{"formula": "LaS(100) on cubic ZnS(100), coincidence cell 2", "xc": "r²SCAN+rVV10", "shortest nearest-neighbor distance across the interface [angstrom]": 2.30, "interface dipole potential step ΔV [eV]": -1.64}
{"formula": "In(110) on Cs₂P₃(111)", "xc": "r²SCAN+rVV10", "shortest nearest-neighbor distance across the interface [angstrom]": 2.81, "interface dipole potential step ΔV [eV]": 1.83}
{"formula": "Cmcm ZrSi2(010) on Fm-3m LiCl(100)", "xc": "r²SCAN+rVV10", "shortest nearest-neighbor distance across the interface [angstrom]": 2.68, "interface dipole potential step ΔV [eV]": 0.927}
{"formula": "Pm-3n Nb3Pt(110) on P-3m1 Mg3Nb6O11(11-20)", "xc": "r²SCAN+rVV10", "shortest nearest-neighbor distance across the interface [angstrom]": 2.04, "interface dipole potential step ΔV [eV]": 0.739}
{"formula": "Pt(100) on CdSiAs₂(110)", "xc": "r²SCAN+rVV10", "shortest nearest-neighbor distance across the interface [angstrom]": 2.30, "interface dipole potential step ΔV [eV]": 1.58}
{"formula": "Fm-3m ErSb(100) on P63mc CdS(10-10)", "xc": "r²SCAN+rVV10", "shortest nearest-neighbor distance across the interface [angstrom]": 2.72, "interface dipole potential step ΔV [eV]": -0.747}
{"formula": "YPt₂(110) on YTaO₄(001)", "xc": "r²SCAN+rVV10", "shortest nearest-neighbor distance across the interface [angstrom]": 2.21, "interface dipole potential step ΔV [eV]": -0.306}
{"formula": "Si₂N₂O(110) on trigonal SiO₂(101̄0)", "xc": "r²SCAN+rVV10", "shortest nearest-neighbor distance across the interface [angstrom]": 1.62}
{"formula": "Nb₂B₃(010) on cubic ZnS(110)", "xc": "r²SCAN+rVV10", "shortest nearest-neighbor distance across the interface [angstrom]": 2.49, "interface dipole potential step ΔV [eV]": -0.570}
{"formula": "HfMo₂(110) on rhombohedral LaAlO₃(112̄0)", "xc": "r²SCAN+rVV10", "shortest nearest-neighbor distance across the interface [angstrom]": 1.99, "interface dipole potential step ΔV [eV]": 0.592}
{"formula": "hexagonal Co(0001) on MgTiO₃(0001)", "xc": "r²SCAN+rVV10", "shortest nearest-neighbor distance across the interface [angstrom]": 2.74, "interface dipole potential step ΔV [eV]": 1.43}
{"formula": "NiTe₂(0001) on hexagonal BN(0001)", "xc": "r²SCAN+rVV10", "shortest nearest-neighbor distance across the interface [angstrom]": 3.60, "interface dipole potential step ΔV [eV]": 0.329}
{"formula": "Al(111) on InF₃(011̄2), coincidence cell 2", "xc": "r²SCAN+rVV10", "shortest nearest-neighbor distance across the interface [angstrom]": 1.81, "interface dipole potential step ΔV [eV]": -0.431}
{"formula": "Pt(111) on RhF₃(011̄2)", "xc": "r²SCAN+rVV10", "shortest nearest-neighbor distance across the interface [angstrom]": 2.06, "interface dipole potential step ΔV [eV]": -2.16}
{"formula": "I4/mmm Pt2Si(100) on P63/m Si3N4(10-10)", "xc": "r²SCAN+rVV10", "shortest nearest-neighbor distance across the interface [angstrom]": 2.08, "interface dipole potential step ΔV [eV]": -0.885}
{"formula": "Ta₃Al₂C(100) on LiCl(100)", "xc": "r²SCAN+rVV10", "shortest nearest-neighbor distance across the interface [angstrom]": 2.15, "interface dipole potential step ΔV [eV]": 1.25}
{"formula": "Co₂FeAl(111) on cubic BN(110)", "xc": "r²SCAN+rVV10", "shortest nearest-neighbor distance across the interface [angstrom]": 1.97, "interface dipole potential step ΔV [eV]": -1.07}
{"formula": "hexagonal La(0001) on RbO(011)", "xc": "r²SCAN+rVV10", "shortest nearest-neighbor distance across the interface [angstrom]": 2.26, "interface dipole potential step ΔV [eV]": 3.32}
{"formula": "Ga(001) on ZrMo₂O₈(201̄)", "xc": "r²SCAN+rVV10", "shortest nearest-neighbor distance across the interface [angstrom]": 1.95, "interface dipole potential step ΔV [eV]": -1.37}
{"formula": "In(101) on hexagonal MoS₂(0001)", "xc": "r²SCAN+rVV10", "shortest nearest-neighbor distance across the interface [angstrom]": 3.01, "interface dipole potential step ΔV [eV]": -0.754}
{"formula": "Ta₃S₂(010) on AlN(112̄0)", "xc": "r²SCAN+rVV10", "shortest nearest-neighbor distance across the interface [angstrom]": 2.56, "interface dipole potential step ΔV [eV]": -0.186}
{"formula": "TiSi₂(010) [Cmcm] on InF₃(011̄2), coincidence cell 4", "xc": "r²SCAN+rVV10", "shortest nearest-neighbor distance across the interface [angstrom]": 1.89, "interface dipole potential step ΔV [eV]": -2.10}
{"formula": "P63/mmc TaS2(0001) on F-43m ZnS(100)", "xc": "r²SCAN+rVV10", "shortest nearest-neighbor distance across the interface [angstrom]": 2.48, "interface dipole potential step ΔV [eV]": 0.223}
{"formula": "P63/mmc Ti(0001) on Fm-3m KI(100)", "xc": "r²SCAN+rVV10", "shortest nearest-neighbor distance across the interface [angstrom]": 2.99, "interface dipole potential step ΔV [eV]": 2.69}